Computed values

crystal & symmetry & system & functional & lowest zone-centre optic mode frequency (negative when imaginary) [cm-1] \\
\hline
monoclinic Mg₂Cd₄S₃Se₃ & Cm, #8 & lattice fixed to that of Mg₂Pb₄S₃Se₃ & PBEsol & -35.09 \\